Calculated properties

We ran LDA on monoclinic SiGeO4 (P21) (remark: doubtful: it includes the strain energy of another functional's geometry) and found that its formation energy is -2.48 eV/atom.

When monoclinic CsGaSe3 (P21/c) is calculated with PET-OMAD-S (machine-learned potential), the formation energy is -0.77 eV/atom.

We ran PBEsol+D3 on beta-Ge3N4 (P63/m) (remark: doubtful: it includes the strain energy of another functional's geometry) and found that its formation energy is -0.19 eV/atom. As measured, Ge3N4 (phase not stated) has a formation enthalpy of -0.101 eV/atom (298 K).

When SnTi3O8 (P3m1) is calculated with MACE-MPA-0+D3(BJ) (machine-learned potential), the formation energy is -2.64 eV/atom.

When γ′-AlNi3 is calculated with MACE-MPA-0 (machine-learned potential), the formation energy is -0.43 eV/atom. Measurements on AlNi3 (Pm-3m) find a formation enthalpy of -150.8 kJ/mol (α').

We ran MACE-MPA-0+D3(BJ) (machine-learned potential) on trigonal Al2AsSb (P3m1) and found that its formation energy is -0.22 eV/atom.

When rhombohedral AgCu (R-3m) is calculated with PET-OMAD-S (machine-learned potential), the formation energy is 0.12 eV/atom.

We ran PBEsol on CoNiCdGe (P4mm) and found that its formation energy is -0.11 eV/atom.